Calculations on Cr on Zr's site in monoclinic ZrO2 [P21/c] (charge +1, spin 1/2, about C1 symmetry, nucleus: Zr with 7 O at 2.06 to 2.31 Å, 3.33 Å from the atom with the most spin) with HSE06 (remark: hardly checked against measurements for such a metal; the isotropic part is numerically unsure by about 3 MHz; the isotropic part lacks core polarization) yield an A(⁹¹Zr) principal value (smallest in magnitude) of -8.10 MHz, an intermediate-magnitude principal value of the ⁹¹Zr hyperfine tensor of -8.53 MHz and a ⁹¹Zr hyperfine interaction tensor eigenvalue of greatest magnitude of -11.4 MHz.